Simulation summary

Q: What does DD-PBE0 on r2SCAN+rVV10 geometries give for rutile TiO2 with 2 In for Ti and 2 interstitial H in 8 formula units (lowest arrangement found, stress-free, space group Ima2) (remark: not checked against measurements)?
A: The calculated E_gap is 3.75 eV.

Q: What does r2SCAN meta-GGA give for tetragonal (P42/nmc) ZrO₂:La,F with La at a cation-site fraction of 6.25% and F at an anion-site fraction of 3.12% (zero pressure, one Zr₃₀La₂O₆₂F₂ SQS) (remark: not checked against measurements)?
A: The calculated E_gap (counting any defect levels) is 4.54 eV.

Q: What does HSE06 hybrid DFT give for cation-deficient wurtzite GaN with 4.17% of cation sites vacant to compensate Ti on 12.5% of cation sites (zero pressure, one Ga₄₀Ti₆N₄₈ SQS) (remark: this method missed its lab check)?
A: The calculated E_gap (counting any defect levels) is 2.78 eV.

Task: estimate the HSE06 on r2SCAN+rVV10 geometries result for anatase TiO2 with 3 Ga for Ti and 1 interstitial Ga in 12 formula units (lowest arrangement found, stress-free, space group P1) (remark: not checked against measurements).
Answer: calculated E_gap 3.98 eV

Task: estimate the HSE06 on r2SCAN+rVV10 geometries result for Si-doped, O-deficient polar orthorhombic Pca2_1 Hf₀.₅Zr₀.₅O₂ with Si on 6.25% of cation sites and uncompensated vacancies on 3.12% of O sites (stress-free, single Hf₁₅Zr₁₅Si₂O₆₂ special quasirandom structure, collective polarization reversal through the Pbcm intermediate with oxygen crossing the cation planes) (remark: the polar phase is strongly distorted).
Answer: calculated E_gap (at the transition state) 1.72 eV

Q: What does HSE06 on r2SCAN+rVV10 geometries give for P42/nmc-phase Hf₀.₅Zr₀.₅O₂ whose cation sites are 3.12% Ca and whose O sites are 1.56% vacant, the vacancies compensating the dopant (lattice-matched to the polar phase's (111) plane under -2% biaxial strain, own minimum-energy orientation, cation disorder from a single Zr₁₆Hf₁₅CaO₆₃ SQS) (remark: not checked against measurements; the tetragonal cell is distorted, and is tetragonal only on average)?
A: The calculated E_gap (counting any defect levels) is 5.53 eV.

Task: estimate the r2SCAN meta-GGA result for ZB Al₀.₇₅Sc₀.₂₅N:Ca (Ca on 6.25% of cation sites, compensating V_N on 2.08% of N sites) (zero pressure, one Al₃₃Sc₁₂Ca₃N₄₇ SQS) (remark: the same calculation in HSE06 missed its lab check).
Answer: calculated E_gap (counting any defect levels) 1.50 eV

Task: estimate the HSE06 on r2SCAN+rVV10 geometries result for zinc blende AlN with Y on 16.7% of the cation sites (stress-free, one quasi-random Al40Y8N48 cell) (remark: this method missed its lab check).
Answer: calculated E_gap (counting any defect levels) 4.03 eV

Q: What does HSE06 hybrid DFT give for 6.25 cat.% Y-doped monoclinic (P21/c) ZrO₂ with charge-compensating vacancies on 1.56% of the oxygen sites and the dopants filling consecutive cation planes perpendicular to the c axis of the polar phase (σ = 0, Zr₃₀Y₂O₆₃ supercell) (remark: not checked against measurements)?
A: The calculated E_gap (counting any defect levels) is 5.24 eV.

Task: estimate the DFT-LDA result for P42/nmc-phase ZrO₂ whose cation sites are 6.25% Ca and whose O sites are 3.12% vacant, the vacancies compensating the dopant (zero pressure, one Zr₃₀Ca₂O₆₂ SQS) (remark: not checked against measurements).
Answer: calculated E_gap (counting any defect levels) 3.86 eV

Q: What does r2SCAN meta-GGA give for wurtzite AlN co-doped with Zn (16.7% of cation sites) and Si (16.7% of cation sites) ((0001) film, -1% epitaxial strain, one Al₃₂Zn₈Si₈N₄₈ SQS supercell) (remark: the same calculation in HSE06 missed its lab check)?
A: The calculated E_gap (counting any defect levels) is 3.13 eV.

Q: What does HSE06 on r2SCAN+rVV10 geometries give for Pca21-Hf₀.₅Zr₀.₅O₂ (bulk) (ordered alloy, at -1% biaxial strain in its (111) plane) (remark: not checked against measurements)?
A: The calculated E_gap is 5.77 eV.

Q: What does DFT (PBEsol) give for lead-doped Hf₀.₅Zr₀.₅O₂, antipolar orthorhombic phase (Pbca), 3.12% of cation sites doped, 1.56% of oxygen sites vacant as compensation (zero pressure, one Zr₁₆Hf₁₅PbO₆₃ SQS) (remark: not checked against measurements)?
A: The calculated E_gap (counting any defect levels) is 3.09 eV.

Task: estimate the HSE06 on r2SCAN+rVV10 geometries result for aluminum-doped ZrO₂, monoclinic P21/c polymorph, 6.25% cation-site substitution, 1.56% of O sites vacant as compensation (lattice-matched to the polar phase's (001) plane under +2% biaxial strain, own minimum-energy orientation, cation disorder from a single Zr₃₀Al₂O₆₃ SQS) (remark: not checked against measurements).
Answer: calculated E_gap (counting any defect levels) 5.28 eV

Q: What does HSE06 on r2SCAN+rVV10 geometries give for In,Ta co-doped antipolar orthorhombic Pbca ZrO₂ with 12.5% In and 12.5% Ta on the cation sites (zero pressure, one Zr₂₄In₄Ta₄O₆₄ SQS) (remark: not checked against measurements)?
A: The calculated E_gap (counting any defect levels) is 5.12 eV.

Task: estimate the HSE06 on r2SCAN+rVV10 geometries result for perovskite SrTiO3 ((001) film clamped to the lattice of SrMoO3, space group Ima2) (remark: not checked against measurements).
Answer: calculated E_gap 3.72 eV

Task: estimate the HSE06 hybrid DFT result for wurtzite Al0.67Sc0.33N with Gd on 4.17% of the cation sites (stress-free, one quasi-random Al30Sc16Gd2N48 cell) (remark: this method missed its lab check; 4f levels left out).
Answer: calculated E_gap (counting any defect levels) 4.45 eV

Q: What does DD-PBE0 on r2SCAN+rVV10 geometries give for perovskite-type SrTiO₃ in which hafnium replaces 1 of the titanium atoms in 4 formula units (pseudomorphic (001) layer, equibiaxial strain +1%, crystal symmetry P1) (remark: not checked against measurements; for one orientation of the dopants)?
A: The calculated E_gap is 4.17 eV.

Task: estimate the HSE06 on r2SCAN+rVV10 geometries result for 4-layer MoSe₂ with AbA BaB AbA BaB stacking (stacking sequence read from the bottom up, capital letters denote anions) (remark: not checked against measurements).
Answer: calculated E_gap 1.53 eV

Q: What does HSE06 on r2SCAN+rVV10 geometries give for bilayer SnS₂ stacked AbC AcB with one layer rotated in plane by 180° (8 GPa pressure applied perpendicular to the layers, first letter is the lowest site, anion sites in capitals) (remark: not checked against measurements)?
A: The calculated E_gap is 2.08 eV.

Task: estimate the HSE06 hybrid DFT result for polar orthorhombic (Pca21) ZrO2 with Be on 6.25% of the cation sites and compensating vacancies on 3.12% of the O sites (stress-free, one quasi-random Zr30Be2O62 cell) (remark: not checked against measurements).
Answer: calculated E_gap (counting any defect levels) 5.20 eV

Task: estimate the HSE06 hybrid DFT result for P42/nmc-phase ZrO₂ with 6.25% Al cation substitution, charge-compensated by vacancies on 1.56% of O sites, plus uncompensated vacancies on another 1.56% of O sites (zero pressure, one Zr₃₀Al₂O₆₂ SQS) (remark: not checked against measurements).
Answer: calculated E_gap (counting any defect levels) 2.16 eV

Task: estimate the DD-PBE0 on r2SCAN+rVV10 geometries result for rutile-structured TiO₂ with Ti-site Zr substitution (1 in 8 f.u.) (film orientation: (001), biaxial strain: -2%, SG: C2/m) (remark: not checked against measurements).
Answer: calculated E_gap 3.21 eV

Q: What does DFT-LDA give for ZrO₂ in the monoclinic P21/c phase, La substituting on 6.25% of cation sites and H on 3.12% of anion sites (zero pressure, one Zr₃₀La₂O₆₂H₂ SQS) (remark: not checked against measurements)?
A: The calculated E_gap (counting any defect levels) is 3.67 eV.

Task: estimate the HSE06 hybrid DFT result for monoclinic (P21/c) HfO2 with La on 6.25% of the cation sites and compensating vacancies on 1.56% of the O sites (stress-free, one quasi-random Hf30La2O63 cell) (remark: not checked against measurements).
Answer: calculated E_gap (counting any defect levels) 5.18 eV

Task: estimate the rev-vdW-DF2 with spin-orbit coupling result for parallel-stacked bilayer WS₂ in AbA BcB registry (under +1% biaxial strain, stacking listed bottom to top, anions in uppercase) (remark: not checked against measurements).
Answer: calculated E_gap 1.16 eV

Task: estimate the HSE06 on r2SCAN+rVV10 geometries result for scandium-doped wurtzite GaN (33.3% of cation sites) ((0001) film, -2% epitaxial strain, one Ga₃₂Sc₁₆N₄₈ SQS supercell) (remark: this method missed its lab check).
Answer: calculated E_gap (counting any defect levels) 3.96 eV

Q: What does DFT-LDA give for magnesium-doped Hf₀.₅Zr₀.₅O₂, antipolar orthorhombic phase (Pbca), 3.12% of cation sites doped, 1.56% of oxygen sites vacant as compensation (lattice-matched to the polar phase's (111) plane under -2% biaxial strain, own minimum-energy orientation, cation disorder from a single Zr₁₆Hf₁₅MgO₆₃ SQS) (remark: not checked against measurements)?
A: The calculated E_gap (counting any defect levels) is 3.85 eV.

Q: What does HSE06 on r2SCAN+rVV10 geometries give for planar-constrained hexagonal h-GaN with 16.7% of the cations replaced by B (Ga₄₀B₈N₄₈ SQS supercell, one configuration, coherent with wurtzite (0001) at +1% biaxial strain) (remark: this method missed its lab check)?
A: The calculated E_gap (counting any defect levels) is 3.04 eV.

Q: What does HSE06 on r2SCAN+rVV10 geometries give for polar orthorhombic ZrO₂ (space group Pca2_1) with 12.5% of the cations replaced by Sc and 12.5% by Ta (zero pressure, one Zr₂₄Sc₄Ta₄O₆₄ SQS) (remark: not checked against measurements)?
A: The calculated E_gap (counting any defect levels) is 5.16 eV.

Task: estimate the r2SCAN meta-GGA result for wurtzite ZnO co-doped with Na (16.7% of cation sites) and Ga (16.7% of cation sites) (zero pressure, one Zn₃₂Na₈Ga₈O₄₈ SQS) (remark: the same calculation in HSE06 missed its lab check).
Answer: calculated E_gap (counting any defect levels) 0.72 eV

Task: estimate the HSE06 on r2SCAN+rVV10 geometries result for a bilayer of WSSe (S-W-Se from the bottom) on MoSSe (S-Mo-Se from the bottom) in AbA CaC stacking (sites lettered from the bottom, anions in capitals, strained to a common lattice) (remark: not checked against measurements).
Answer: calculated E_gap 1.55 eV